Computed values

| Formula | Case | Functional | Remark | Result |
|---|---|---|---|---|
| reaction Ru(EtCp)2* → Ru(EtCp)* + (EtCp)* on Ru(10-15) precovered with 5.9 NH per nm² | 1.69 nm² cell | harmonic transition-state theory on RPBE//rev-vdW-DF2 | the layer rearranges into a higher form than its reference, and a lower one may exist; an adsorbate's ring lies on the surface, and has nearly left its metal; an adsorbed state may be short-lived; the barrier may be too high, as the path starts above the reactants' lowest state; the search may have missed a lower arrangement of the layer; may be too fast, as any rise to the separated fragments isn't counted; the reactant is unbound in this method, so this means little | log10 of the forward rate constant in s⁻¹ (200 °C) 4.9; log10 of the forward rate constant in s⁻¹ (300 °C) 6.2; log10 of the forward rate constant in s⁻¹ (400 °C) 7.2 |
| the reaction RhH(CO)* → RhH* + CO* on Rh(111) | - | harmonic transition-state theory on optB88-vdW//rev-vdW-DF2 | the same calculation in rev-vdW-DF2 missed its lab check on barriers; a ligand is bound by another atom than usual | log10 of the forward rate constant in s⁻¹ (200 °C) 10.6; log10 of the forward rate constant in s⁻¹ (300 °C) 11.1; log10 of the forward rate constant in s⁻¹ (400 °C) 11.4 |
| Ir(acac)(CO)₂* → Ir(CH₃C(O)CC(CH₃)O)(CO)₂* + H* on Ir(111) with a C₂H₅ precoverage of 5.0 per nm² | 1.61 nm² cell, acac: acetylacetonate | harmonic transition-state theory on rev-vdW-DF2 | this method missed its lab check on clean surfaces' barriers; the barrier may be too low, as DFT didn't follow the whole path; DFT didn't follow the whole path; may be too fast, as any rise to the separated fragments isn't counted | log10 of the forward rate constant in s⁻¹ (200 °C) -5.3; log10 of the forward rate constant in s⁻¹ (300 °C) -1.8; log10 of the forward rate constant in s⁻¹ (400 °C) 0.6; log10 of the reaction probability per collision from the gas (300 °C, if the layer doesn't block it) -9.5 |
| CH₃CH₂I* dissociation to CH₃CHI* + H* on C₆H₆/Mo(110) with 1.7 C₆H₆ species/nm² | 1.75 nm² cell | harmonic transition-state theory on rev-vdW-DF2 | this method missed its lab check on clean surfaces' barriers; only an estimate, as no saddle converged; may be too fast, as any rise to the separated fragments isn't counted; a reactant or product has no intact minimum; further bonds break past the saddle | log10 of the forward rate constant in s⁻¹ (200 °C) 10.1; log10 of the forward rate constant in s⁻¹ (300 °C) 10.3; log10 of the forward rate constant in s⁻¹ (400 °C) 10.5 |
| surface decomposition of CH₃CH(CH₂)NH₂* to CH₂CH(CH₂)NH₂* + H* on the Al termination of NiAl(100) | - | harmonic transition-state theory on r2SCAN+rVV10//rev-vdW-DF2 | the same calculation in rev-vdW-DF2 missed its lab check on barriers | log10 of the forward rate constant in s⁻¹ (200 °C) -1.4; log10 of the forward rate constant in s⁻¹ (300 °C) 1.0; log10 of the forward rate constant in s⁻¹ (400 °C) 2.6; log10 of the backward rate constant in s⁻¹ (300 °C, per site at unit coverages) -3.3 |